Simulation summary

Cu substituting for Mg in CaMgS2 (R-3m) (1 in 7) was studied in PBE, where its M_tot per cell equals 1 Bohr magnetons and its largest atomic spin magnetic moment equals 0.419 Bohr magnetons.

Within LDA, Pb incorporated on the Al sublattice in AlScO3 (R3c, no. 161) (25% Pb doping) is found to have a M_tot per cell of 1 Bohr magnetons and a largest atomic spin magnetic moment of 0.406 Bohr magnetons.